{"formula": "Ti4NiPd", "sg": "P4/mmm, no. 123", "case": "(101) surface, top layer 2 Ti, then NiPd", "xc": "DFT-r2SCAN", "electron work function [eV]": 3.21}
{"formula": "Cu2HgSiTeS3", "sg": "Cm, no. 8", "case": "Te-site N (N_{Te}), Δμ at the growth limit of lowest defect ΔHf", "xc": "r2SCAN with HSE06 band edges", "midgap formation energy [eV]": 2.89}
{"formula": "ordered Hf0.25Ti0.75O2", "sg": "P-1, no. 2", "case": "Ti-site Al (Al_{Ti}), site multiplicity 2, Wyckoff letter i, coordinates 0.23, 0.79, 0.52", "xc": "r2SCAN with HSE06 band edges", "remark": "further charges may be stable", "ε(+/-) − Ev [eV]": 0.83, "Ec − ε(+/-) [eV]": 3.23}
{"formula": "Tb5S7", "sg": "C2/m", "case": "(001) surface, ending in S over Tb", "xc": "DFT-r2SCAN", "average surface energy [J/m²]": 0.67, "mean surface stress (fxx + fyy)/2 (tension positive) [N/m]": -0.8}
{"formula": "MoO3-II", "sg": "P21/m", "case": "interstitial Cu", "xc": "r2SCAN+rVV10 with HSE06 band edges", "remark": "further charges may be stable", "number of unpaired electrons (q = +3)": 0.00, "number of unpaired electrons (q = +2)": 1, "number of unpaired electrons (q = +1)": 0.00, "number of unpaired electrons (q = 0)": 1}
{"formula": "HgBeSe2", "sg": "I-42d", "case": "Be vacancy", "xc": "DFT-HSE06", "ε(2+/0) − Ev [eV]": 0.47, "Ec − ε(2+/0) [eV]": 1.39, "ε(0/2-) − Ev [eV]": 0.68, "Ec − ε(0/2-) [eV]": 1.17}
{"formula": "Ca3Cu4Si4", "sg": "Immm, no. 71", "case": "(114) surface, top layer Si, then Si and CaCu", "xc": "DFT-r2SCAN", "electron work function [eV]": 3.83}
{"formula": "LiCdI3", "sg": "C2/m, no. 12", "xc": "r2SCAN+rVV10", "Cd–I nearest-neighbor distance [angstrom]": 2.78, "Li–I nearest-neighbor distance [angstrom]": 2.85}
{"formula": "Ca6Bi2AsP", "sg": "P21/c, no. 14", "case": "Bi-site C (C_{Bi})", "xc": "r2SCAN+rVV10 with HSE06 band edges", "number of unpaired electrons (q = +3)": 2, "number of unpaired electrons (q = +2)": 1, "number of unpaired electrons (q = +1)": 0.00, "number of unpaired electrons (q = 0)": 1, "number of unpaired electrons (q = -1)": 0.00}
{"formula": "Mg5ZrPd6", "sg": "Immm", "case": "(001) surface, ending in Mg2Pd2 over MgZrPd2", "xc": "DFT-r2SCAN", "Δz of surface Pd (positive away from the slab center) [angstrom]": -0.14, "Δz of surface Mg (positive away from the slab center) [angstrom]": 0.07}
{"formula": "wurtzite AlN", "case": "pair made of N-site C and Al-site Y (C_{N}–Y_{Al})", "xc": "DFT-HSE06", "remark": "C_N–Y_Al(+4) may not be converged; C_N(+5) may not be converged", "E_bind (> 0 is attractive) for Fermi energy at the valence band edge [eV]": 1.16}
{"formula": "BaAu2SbAs", "sg": "P21/m", "case": "(100) surface, ending in Sb over BaAuAs", "xc": "r2SCAN+rVV10", "direction-averaged surface stress (tensile positive) [N/m]": 1.4}